Simulation summary

Pd₂CuIn (space group I4/mmm)
functional: DFT-r2SCAN
remark: without LO-TO splitting
highest phonon wavenumber at q = 0 (without LO–TO splitting): 200 cm⁻¹

Li₂BeSiTe₄ (space group I-4)
functional: DFT-r2SCAN
lattice constant a: 6.313 Å
lattice parameter c: 11.06 Å
density ρ: 4.228 g/cc
avg. NN distance r_NN: 2.544 Å
distance from lithium to the closest atom in its first coordination shell: 2.750 Å
longest Li bond length in the first coordination shell: 2.798 Å

Pd₂CuAl (space group I4/mmm)
functional: DFT-PBEsol
remark: without LO-TO splitting
highest phonon wavenumber at q = 0 (without LO–TO splitting): 282 cm⁻¹

NaSrZnBi (space group F-43m)
functional: vdW-DF2
average volume per atom: 33 Å³ per atom

Cd₂Sn₂BiAs₃ (space group C2)
functional: DFT-HSE06
average volume per atom: 31 Å³ per atom

hexagonal BaBr₂
functional: DFT-r2SCAN
lowest zone-center optical phonon frequency (negative if imaginary): 37.82 cm⁻¹
average high-frequency dielectric constant: 3.454
long-wavelength index of refraction (isotropic average): 1.859
optical anisotropy Δn (n_e − n_o): -0.025
experiment: BaBr2 (orthorhombic, Pnma): refractive index 1.75 (at 589 nm)

ordered GeS₀.₅Se₁.₅ (space group P-3m1)
functional: DFT-r2SCAN
remark: doubtful: the gap is so narrow that the bands may be crossed or inverted
calculated E_gap: 0.1 eV

Mg₃Al₂Se₆ (space group R3)
functional: DFT-r2SCAN
CBM effective mass: 0.26 m_e

Au₂HgSiSSe₃ (space group Cm)
functional: DD-RSH-CAM
calculated lowest direct bandgap: 1.869 eV

Mg₂ZnSn₃O₆ (space group Fmm2)
functional: DFT-PBEsol
Voigt–Reuss–Hill shear modulus: 18.98 GPa
isotropic Young's modulus in the Voigt–Reuss–Hill (VRH) scheme: 52.49 GPa
highest Γ-point phonon frequency of the simulation cell: 600.5 cm⁻¹
MgSnO₂–ZnSnO₂ mixing energy (I4mm endmembers as reference): 7.225 meV atom⁻¹
polycrystalline Poisson's ratio ν (Hill average): 0.383
speed of sound (longitudinal, polycrystalline): 4.594 km s⁻¹

H₃BOF₄ (space group P-1), at 6 GPa
functional: PET-OMAD-S+D3(BJ) (machine-learned potential)
remark: without LO-TO splitting
highest phonon wavenumber at q = 0 (without LO–TO splitting): 3136 cm⁻¹

ordered CdAs₀.₇₅P₁.₂₅ (space group P2)
functional: DFT (LDA)
bulk elastic modulus: 56 GPa

LuNiSiN (space group P4/nmm)
functional: DFT-PBEsol
remark: without LO-TO splitting
highest phonon wavenumber at q = 0 (without LO–TO splitting): 848 cm⁻¹

CaMgPt₂Al (space group I-4m2)
functional: mBEEF
formation energy: -1.0 eV/atom

SrGa2Se2Te2 (space group Cccm)
functional: TASK
hole effective mass (harmonic mean over directions): 0.649 m_e

Sr6Ag3Al2Sn (space group C2)
functional: DFT-PBEsol
bulk elastic modulus: 29 GPa